First-principles data

Crystal, Space group, Theory, Theoretical band gap [eV], experiment
Au₂PbGa₂, "P6₃/mmc, hexagonal", vdW-DF3-opt1, 0.00, -
Mn2CoInN, P4/mmm, sX-LDA, 0.00, -
delafossite CuFeO₂, "R-3m, rhombohedral", r2SCAN+SOC, 0.25, band gap = 1.5 eV (delafossite)
Cd₃HgZn₃S₇, "R3m, rhombohedral", TASK, 1.86, -